1. TaCo2 (Cmcm): PET-OMat-S (machine-learned potential) heat of formation -0.18 eV atom⁻¹
2. Mn2Zn5Ga (Pbam): BLYP (remark: doubtful: it includes the strain energy of another functional's geometry) heat of formation -0.03 eV atom⁻¹
3. Zr2BN (Cmcm): DFT-PBEsol heat of formation -1.38 eV atom⁻¹
4. Pb4Rh2Au2CN (I4/mmm): DFT (LDA) (remark: doubtful: it includes the strain energy of another functional's geometry) heat of formation 0.43 eV atom⁻¹
5. Bi3TiAl2O9 (P-3m1): DFT-PBEsol heat of formation -2.13 eV atom⁻¹
6. ZnAuSb (P63mc): DFT-HSE06 (remark: doubtful: it includes the strain energy of another functional's geometry) heat of formation -0.05 eV atom⁻¹
7. Ba2Cu3Se2Te2 (I4/mmm): DFT-r2SCAN heat of formation -0.81 eV atom⁻¹
8. ZrSnTe4 (Cmc21): r²SCAN+rVV10 heat of formation -0.64 eV atom⁻¹
9. VSeS (Pm): BEEF-vdW (remark: doubtful: it includes the strain energy of another functional's geometry) heat of formation -0.78 eV atom⁻¹
10. RbNaGeF6 (P312): PET-MAD-S 1.6 (machine-learned potential) heat of formation -2.97 eV atom⁻¹
11. C10Cl4N4S4 (P21/c): r²SCAN+D3(BJ) heat of formation 0.07 eV atom⁻¹
12. Mo2Co3Al (P63/mmc): DFT-PBEsol heat of formation -0.17 eV atom⁻¹
13. RbKLiSb (P-6m2): revTPSS (remark: doubtful: it includes the strain energy of another functional's geometry) heat of formation -0.46 eV atom⁻¹
14. Au2ClF3 (C2), C2 order with 38% unlike pairs: r²SCAN+D3(BJ) (remark: doubtful: it includes the strain energy of another functional's geometry) heat of formation -0.77 eV atom⁻¹
15. Ag6AsPSe8 (Pm): DFT-PBEsol heat of formation -0.05 eV atom⁻¹
16. Pt2CoAl3 (P4/mmm): DFT-HSE06 (remark: doubtful: it includes the strain energy of another functional's geometry) heat of formation -0.88 eV atom⁻¹
17. LiLu2RuO6 (C2/m): DFT-PBEsol heat of formation -2.43 eV atom⁻¹
18. Nb5Ir4Pd (P4/mmm): DFT-r2SCAN heat of formation -0.56 eV atom⁻¹
19. Co2N (P42/mnm): BLYP heat of formation 0.02 eV atom⁻¹
20. Ag2InGaS4 (P-3m1): DFT (LDA) (remark: doubtful: it includes the strain energy of another functional's geometry) heat of formation -0.42 eV atom⁻¹
21. Fe5Pb (P4/mmm): DFT-PBEsol heat of formation 0.31 eV atom⁻¹
22. Ru4Pd5 (I4/mmm): DFT (LDA) (remark: doubtful: it includes the strain energy of another functional's geometry) heat of formation 0.14 eV atom⁻¹
23. SnO2 (Fd-3m): MACE-MPA-0 (machine-learned potential) heat of formation -1.63 eV atom⁻¹; vs measured: SnO2 (P42/mnm): formation enthalpy -577.6 kJ/mol (298 K)
24. Ca2PdAu3In2 (P3m1): DFT-r2SCAN heat of formation -0.70 eV atom⁻¹